First-principles data

formula; symmetry; case; theory; result
PdAlSi; F4̄3m; wavelength: 633, thickness: 10; DFT-PBEsol; "CIE 1976 a,b chroma 21; solar absorptance of a flat surface 35 %; T_vis (10 nm film) 51 %; spectral width of the hyperbolic region 0.00 eV"
RbRh₂P₂; I4/mmm; wavelength: 633, thickness: 10; r2SCAN+rVV10; "CIE 1976 a,b chroma 10; solar absorptance of a flat surface 61 %; luminous transmittance in daylight (10 nm film) 43 %; spectral width of the hyperbolic region 0.28 eV; polarization-dependent reflectance difference (633 nm) 1 points"
LaGa2Al2; I4/mmm; wavelength: 633, thickness: 10; DFT-r2SCAN; "CIE 1976 a,b chroma 3; solar absorptance of a flat surface 37 %; luminous transmittance in daylight (10 nm film) 19 %; spectral width of the hyperbolic region 0.00 eV; polarization-dependent reflectance difference (633 nm) 1 points"
SrGa₃Ge; I4mm; wavelength: 800, thickness: 10; DFT-PBEsol; "CIE 1976 a,b chroma 3; solar absorptance of a flat surface 34 %; luminous transmittance in daylight (10 nm film) 14 %; spectral width of the hyperbolic region 0.00 eV; polarization-dependent reflectance difference (800 nm) 15 points"